Calculated properties

With RPBE//rev-vdW-DF2, we obtain for CHC adsorbed on Ni(111) (0.85 nm² cell) (remark: not checked against measurements) an adlayer formation energy per adsorbate at 1.2/nm², with gaseous CH<sub>4</sub> and H<sub>2</sub> as reference states of 3.31 eV, an adlayer formation energy per adsorbate at 2.4/nm², with gaseous CH<sub>4</sub> and H<sub>2</sub> as reference states of 3.32 eV, an adlayer formation energy per adsorbate at 3.5/nm², with gaseous CH<sub>4</sub> and H<sub>2</sub> as reference states of 3.38 eV, an adlayer formation energy per adsorbate at 4.7/nm², with gaseous CH<sub>4</sub> and H<sub>2</sub> as reference states of 3.43 eV, an adlayer formation energy per adsorbate at 5.9/nm², with gaseous CH<sub>4</sub> and H<sub>2</sub> as reference states of 3.69 eV and an adlayer formation energy per adsorbate at 7.1/nm², with gaseous CH<sub>4</sub> and H<sub>2</sub> as reference states of 3.85 eV.
Calculations on the surface dissociation step N<sub>2</sub>(ad) → 2 N(ad) on ruthenium(10-11) with optB88-vdW//rev-vdW-DF2 (remark: the same calculation in rev-vdW-DF2 missed its lab check) yield a forward barrier E<sub>a</sub>,fwd, referenced to the adsorbed reactant of 0.85 eV and a transition-state energy referenced to the vapor-phase reactant of 0.02 eV.
With HSE, we obtain for O vacancy with 2 added H atoms near the amorphous Al<sub>2</sub>O<sub>3</sub>/amorphous InGaZnO<sub>4</sub> interface (1.6 Å into the amorphous InGaZnO4 from interface 2) (remark: one site in one model; includes a wider rearrangement of the stack; a lower structure may be missing; the passivant doesn't stay bonded at the defect; a nearby site is lower; a lower state of another sort isn't counted; an unsure charge correction; not checked against measurements) a reaction energy of passivation with H<sub>2</sub> as the atomic reservoir, E<sub>F</sub> at midgap of amorphous InGaZnO<sub>4</sub> (negative if exothermic) of -2.80 eV.
With r²SCAN, we obtain for vacancy-assisted silicon migration in cubic rhodium (Fm-3m) (on Rh's site, paired with a vacancy of Rh) a q<sub>Bader</sub>(Si) at the transition state of 1.02 e, a transition-state silicon magnetic moment of 0.0 Bohr magnetons, a relaxation volume at the saddle point of -3.9 Å³ and a shortest Si–Rh separation in the transition-state geometry of 2.28 Å.
Calculations on scandium at the silicon position in alpha-quartz silica (P3<sub>2</sub>21) (charge +1, spin 1, about C1 symmetry, nucleus: Sc with 5 O at 1.85 to 2.32 Å, part of the defect, 3.27 Å from the atom with the most spin) with DD-PBE0 on HSE06 geometries (remark: not checked against measurements; a lower, rearranged state exists) yield an eQV_zz/h at the ⁴⁵Sc nucleus of 37.8 MHz.
Calculations on the gas-phase dissociation Mo(CO)(N2) → Mo(N2) + CO with CCSD(T)//ωB97X-D3(BJ) (remark: not checked against measurements; a ground state's spin is unsure; a ligand is only loosely held, with no true bond) yield a bond cleavage energy at 0 K of 1.01 eV.
With PBEsol ΔSCF on r2SCAN+rVV10 geometries, we obtain for a C atom (bonded to H and 2 C; one of 2 alike) of gaseous bis(acetylacetonato)nickel (Ni(acac)2) (isolated molecule) (remark: its lab check passed, but lacked some of these elements) an E<sub>B</sub>(C 1s) (E<sub>vac</sub> = 0, calibrated to one experimental line) of 289.50 eV and a C 1s XPS peak shift in binding energy, referenced to C with 4 bonded H neighbours in CH<sub>4</sub> vapour of -1.34 eV.
With r2SCAN + Boltzmann transport with electron-phonon scattering, we obtain for face-centered cubic gold (remark: this method missed its lab check on Hall coefficients for a constant mean free path) a weak-field ordinary Hall coefficient at 295 K of -0.805 ×10⁻¹⁰ m³/C and a lattice-scattering-limited Hall mobility at 295 K of 29 cm2/V·s.
With r2SCAN on r2SCAN+rVV10 geometries, we obtain for Ba_Al at the 180° (10-10) domain wall in wurtzite AlN (the zigzag inversion boundary IDB*, charge -1, one defect per 93 Å² of wall, wall moving held flat) (remark: not checked against measurements) a domain-wall motion barrier without the defect, for the same wall area of 3.110 eV.
Calculations on the gas-phase dissociation PH2Ph → PH2 + Ph with PBE0-D3(BJ)//ωB97X-D3(BJ) (remark: not checked against measurements) yield a bond cleavage energy at 0 K of 3.41 eV.
Calculations on dissociation of surface-bound cyclo[CH<sub>2</sub>CH<sub>2</sub>CH<sub>2</sub>CH<sub>2</sub>CH<sub>2</sub>] into cyclo[CH<sub>2</sub>CH<sub>2</sub>CH<sub>2</sub>CH<sub>2</sub>CH]* and H* on RuAl(100) terminated by Al with optB88-vdW//rev-vdW-DF2 (remark: the same calculation in rev-vdW-DF2 missed its lab check) yield a forward barrier E<sub>a</sub>,fwd, referenced to the adsorbed reactant of 1.32 eV and a transition-state energy referenced to the vapor-phase reactant of 0.84 eV.
Calculations on an O atom (bonded to 2 Ga and 1 Zn; 3.16 Å from the defect) at an O vacancy (charge +2; the missing O was bonded to 1 In, 2 Ga and 1 Zn; nearest metals In at 2.2 Å, Zn at 2.4 Å, Ga at 2.5 Å, Ga at 2.8 Å and In at 3.1 Å) in amorphous InGaZnO4 (cooled at 3 K/ps) with HSE06 on r2SCAN geometries (remark: such values missed their lab check; a learned potential made the glass) yield a ¹⁷O quadrupolar coupling constant C_Q of 5.03 MHz.
Calculations on an O atom (bonded to Si and 2 Ni of the surface) of reacted O3 (split into O (on Si) and 2 × O (on Ni and Si)) on clean (010) face of orthorhombic NiSi (Pnma, shortest axis b) (coverage 0.89 per nm²) with r2SCAN+rVV10 (remark: the thin slab distorts; the surface is metastable, as it has a lower form; other products may be lower) yield a r(O_ads–Si_surf) of 1.63 Å, a shortest O–Ni bond length to the surface of 1.94 Å, a longest adsorbate–surface O–Ni bond of 1.96 Å and a vertical position with respect to the top non-H surface atom prior to adsorption of 0.9 Å.
With transition-state theory with Eckart tunneling on ωB97M-V//ωB97X-D3(BJ), we obtain for BBr<sub>3</sub> + BH<sub>3</sub> → BHBr<sub>2</sub> + BH<sub>2</sub>Br (gas-phase ligand exchange) (remark: not checked against measurements; overstated, as the saddle lies below the reactants) a base-10 logarithm of the high-pressure-limit probability of reaction per collision at 100 °C of -2.5, a base-10 logarithm of the high-pressure-limit probability of reaction per collision at 200 °C of -2.7, a base-10 logarithm of the high-pressure-limit probability of reaction per collision at 300 °C of -2.9 and a base-10 logarithm of the high-pressure-limit probability of reaction per collision at 400 °C of -3.0.
Calculations on the gas-phase dissociative ionization e⁻ + PtOBr2 → PtOBr⁺ + Br + 2 e⁻ with CCSD(T)//ωB97X-D3(BJ) (remark: not checked against measurements; a ground state's spin is unsure) yield a thermodynamic threshold energy at 0 K of 11.84 eV.
With rev-vdW-DF2//r2SCAN+rVV10, we obtain for the reaction Ru(EtCp)2 → Ru(EtCp)* + EtCp* (Ru(EtCp)2 = bis(ethylcyclopentadienyl)ruthenium) on a-HfO<sub>2</sub> with an OH site density of 6.7 sites/nm² (1.19 nm² cell) (remark: not checked against measurements; one patch of a glass that a learned potential made) an energy of the adsorbed products relative to the separated reactants of 1.91 eV.
Calculations on a surface Ga atom (bonded to 2 F and 3 O; 1.6 Å below the surface's top heavy atom; one of 4 alike) of fluorinated β-Ga2O3(010), with 2.9 terminal F and 8.7 bridging F per nm² with r2SCAN on r2SCAN+rVV10 geometries (remark: the surface is metastable, as it has a lower form) yield a Q<sub>Bader</sub> of Ga (ground state) of 2.02 e and a Bader charge of Ga with the core hole (hole charge included) of 2.44 e.
With r2SCAN with HSE06 band edges, we obtain for a molybdenum interstitial defect in orthorhombic disilicon dinitride oxide (Cmc2<sub>1</sub>) (remark: a lower state may be missing; less sure for a partly filled d or f shell; a charge may not be stable; the host's gap may be too narrow) a (-1/-2) double acceptor level above the valence band of 5.57 eV and a (-1/-2) double acceptor level below the conduction band of 1.05 eV.
Calculations on an ordered monolayer of the alcohol C12H26O (R-OH → RO* + ½ H2, R = dodecyl) on bare W(110) (4.72 molecules per nm², 1 per cell) with rev-vdW-DF2 (remark: not checked against measurements) yield an energy of reaction per attached molecule starting from the unfunctionalised substrate and the gas (negative if downhill) of -2.45 eV, an areal reaction energy ΔE/A (uncoated surface and gas as reference, ΔE < 0 favorable) of -11.6 eV/nm² and a bare-surface work function Φ<sub>0</sub> of 5.07 eV.
With r2SCAN+rVV10//rev-vdW-DF2, we obtain for the reaction cyclo[C(CH2)CHCHCHCH]* + O* → cyclo[C(CH)CHCHCHCH]* + OH* on Ir(111) (remark: not checked against measurements) a reaction energy E<sub>rxn</sub>, non-interacting separate adsorbates of 0.83 eV.
Calculations on a ruthenium interstitial defect in β-silicon carbide (in the lowest form on its migration path) with r²SCAN (remark: a rival form or path lies close; not checked against measurements) yield an isotropic elastic dipole in charge state +2 with the Fermi level at the VBM (positive for lattice expansion) of 18.9 eV.
With LC-ωPBE-D3(BJ)/SMD//B3LYP-D4, we obtain for the aqueous cleavage of the Si-N bond of Si(NH2)2F-NHSiH3 (a cluster model of silicon nitride) by two HF (3 further explicit waters, etchant at 1 mol/L, its parts already together, associative path) (remark: this method missed its lab check) a Gibbs free energy of association of the separated reactants into the reactant complex at 25 °C of 1.0 kJ/mol, a Gibbs energy of activation for TS1 measured from the separated reactants (Si-F formation and H transfer, 25 °C) of 13.1 kJ/mol, a G(first intermediate, adduct) − G(separated reactants) at 25 °C of -40.7 kJ/mol, a free energy of the hydrogen-transfer transition state TS2 with respect to the isolated reactants at 25 °C of -35.6 kJ/mol, a ΔG of the second intermediate vs. separated reactants (adduct, 25 °C) of -58.5 kJ/mol and a relative Gibbs energy of intermediate 3 (adduct, 25 °C, separated reactants = 0) of -114.4 kJ/mol.
With PBE0-D3(BJ)//ωB97X-D3(BJ), we obtain for gaseous MoCl3(NH2)⁻ (quartet, anion of: amidotrichloromolybdenum) (remark: the doublet is spin-contaminated, so the true gap may differ much) a relative electronic energy of the doublet state (quartet = 0) of 0.59 eV.
With RPBE//r2SCAN+rVV10, we obtain for the etch step (*Si)2(*SiH)SiH + H2O(g) → (*Si)2(*SiH)Si(OH) + H2(g) (H2O replacing H) on Si(100)(2×1)-H, one H atop each dimer atom (1.18 nm² cell) (remark: r2SCAN+rVV10 missed its lab check on barriers) an energy barrier from the adsorbed state of 1.60 eV, an apparent activation barrier relative to the separated reactants of 1.71 eV, a reverse barrier height referenced to the adsorbed products of 2.02 eV and an effective barrier including desorption, defined as the largest rise from any state to a later state of 1.71 eV.
With HSE, we obtain for a vacant nitrogen site next to scandium at the gallium position in hexagonal gallium nitride (net spin 0 μB at charge +3 and 1 μB at charge +2, in a metastable form at charge +2) (remark: the pair isn't bound at some charges) a (+3/+2) triple donor level above the valence band of 0.45 eV and a (+3/+2) triple donor level below the conduction band of 2.76 eV.
Calculations on the reaction Mo(MeCp)(CO)2(NO) → Mo(MeCp)(CO)(NO)* + CO (Mo(MeCp)(CO)2(NO) = dicarbonyl(methylcyclopentadienyl)(nitrosyl)molybdenum) at a full inhibitor layer of acetic acid (bound by AcOH + NH2* → C2H3O2* + NH3; 4.3 per nm²) on a-Si<sub>3</sub>N<sub>4</sub> surface bearing 4.3 NH<sub>2</sub> groups and 4.3 NH groups per nm² (1.16 nm² cell) with rev-vdW-DF2//r2SCAN+rVV10 (remark: not checked against measurements; its edge-sharing tetrahedra may be unusually reactive; one patch of a glass that a learned potential made; the slab has a lower form) yield an energy of the adsorbed products relative to the separated reactants of 1.36 eV and an overall reaction energy, separated reactants to separated products of 1.54 eV.
With r²SCAN, we obtain for an O vacancy near the interface of amorphous Al2O3 on amorphous InGa3Zn2O8 (2.3 Å into the amorphous InGa3Zn2O8 from interface 2, total charge +2, reaction: H in the O vacancy + H on a nearby anion → the vacancy + H2) (remark: one path at one site in one model; the H2 is bound to the site; more than one step, with one saddle converged; the reactants have a lower arrangement; not checked against measurements) a forward barrier height of 1.47 eV.
With r²SCAN, we obtain for an In atom (with a share of the trapped electrons; neighbours O at 2.05, 2.23, 2.37 and 2.63 Å; nearest metal In at 2.90 Å; 1.44 Å from the defect) at an O vacancy holding one H (charge -1; as H on metal; the missing O was bonded to 2 In and 1 Ga; nearest metals In at 1.4 Å, In at 1.8 Å, Ga at 2.3 Å, Zn at 3.4 Å and Zn at 3.4 Å) in amorphous phase of In-Ga-Zn-O with 1:3:2 cation stoichiometry (remark: not checked against measurements; a learned potential made the glass; metals trap two of the electrons, and in HSE06 such forms are almost never as stable as charge +1; without the cell's charged background, about 0.2 eV higher per unit of positive charge; with the core hole its sign may differ) an In 1s binding energy shift in the initial-state approximation, relative to the In mean in the pristine film of 0.23 eV and an initial-state indium 1s core-electron binding energy minus that of the same atom without the defect of 0.31 eV.
With HSE06-D3(BJ)//r2SCAN+rVV10, we obtain for tris(dimethylamino)(methyl)silane adsorbed on a-Al<sub>2</sub>O<sub>3</sub> with an OH site density of 7.2 sites/nm² (1.11 nm² cell) (remark: not checked against measurements; one patch of a glass that a learned potential made; the slab has a lower form) an adsorption energy for molecular (undissociated) adsorption, negative if favourable of -1.10 eV.
Calculations on an In atom (bonded to 5 O; 2.47 Å from the defect) at interstitial H (charge +1; as a hydroxyl; nearest metals Zn at 2.4 Å, In at 2.5 Å, In at 2.6 Å, In at 2.7 Å and In at 2.7 Å) in amorphous phase of In-Ga-Zn-O with 4:1:1 cation stoichiometry with r²SCAN (remark: not checked against measurements; a learned potential made the glass; without the cell's charged background, about 0.2 eV higher per unit of positive charge; with the core hole its sign may differ) yield an In 1s binding energy shift in the initial-state approximation, relative to the In mean in the pristine film of 0.77 eV and an initial-state indium 1s core-electron binding energy minus that of the same atom without the defect of 0.14 eV.
Calculations on gaseous SiCl2(NEt2)⁻ (singlet, anion of: dichloro(diethylamido)silicon) with ωB97X-D3(BJ) yield a shortest Si–Cl bond length (central atom to ligand) of 2.222 Å, a longest centre–ligand distance r<sub>max</sub>(Si–Cl) of 2.251 Å, an internuclear separation R(Si–N) of 1.764 Å, a θ(Cl–Si–Cl) of 94 degrees, a smallest angle subtended at silicon by its chlorine and nitrogen neighbours of 98 degrees and a largest chlorine–silicon–nitrogen bond angle of 99 degrees.
With DD-RSH-CAM, we obtain for a phosphorus interstitial defect in cubic aluminum antimonide (F-43m) (remark: a lower state may be missing; a further charge may be stable; this method missed its lab check) a most positive stable charge state of 1 e and a lowest stable defect charge state of -1 e.